DFT results

Calculations on one V atom on a substrate-free 1T-SnS<sub>2</sub> single layer with an isolated S vacancy in the upper atomic plane of S (landing site when arriving from above) with r2SCAN+rVV10 (remark: this method missed its lab check) yield a vertical displacement from the sheet midplane, upward positive of 1.78 Å.
With optB88-vdW//rev-vdW-DF2, we obtain for Al(CH3CH(CH2)CH3)2(CH3) adsorbed on Al-terminated Al3Ti(110) (remark: the same calculation in rev-vdW-DF2 missed its lab check; some starts fell apart, so it may be short-lived) a ΔE<sub>ads</sub> (negative for stable adsorption) of -1.10 eV and a ΔE<sub>f</sub> (vs. Al(s), CH<sub>4</sub>(g), H<sub>2</sub>(g)) of 4.58 eV.